RS-DDH predicts that Sr4ZnCdSi4O2S12 (P-4, tetragonal) has a theoretical minimum vertical band gap of 5.165 eV.
LDA gives AlGa (Cmcm) an average volume per atom of 17.6 Å3/atom.
PBEsol predicts that Mg2Cd2SSe3 (P3m1) has a minimum optical phonon frequency ω_min at the Γ point (imaginary modes negative) of 30.97 cm-1.
r2SCAN predicts that PdNb2S6 (C2/m) (-1.2% biaxial strain in the (010) plane) has a DOS within ~0.2 eV of E_F of 0.132 states/eV per atom.
SOGGA gives C6H8Br2N2Ni (P2/c, monoclinic) (remark: doubtful: it includes the strain energy of another functional's geometry) an E_form of -0.21 eV per atom.
PBEsol gives Sr2NbO4 (I4/mmm, tetragonal) a C33 of 240.0 GPa, a C44 of 55.36 GPa, a Voigt-Reuss-Hill Poisson ratio ν_VRH of 0.301, a longitudinal sound velocity v_l (polycrystalline) of 6.396 km/s, a transverse wave speed c_T in a polycrystalline solid of 3.411 km/s and a Θ_D (elastic) of 466.9 K.
PET-OMat-S (machine-learned potential) predicts that Ta2NbGa2 (P4/mbm, tetragonal) has an average volume per atom of 16.9 Å3/atom.
HSE06+D3 gives ZnAs2Te (R3m, rhombohedral) (+0.5% isotropic strain within the (0001) plane) a theoretical minimum vertical band gap of 1.143 eV, a hole effective mass m_h* harmonically averaged over directions of 0.261 m_0, an elastic strain energy of 0.394 meV per atom and a direction-averaged in-plane stress σ_ip (positive for tension) of 0.578 GPa.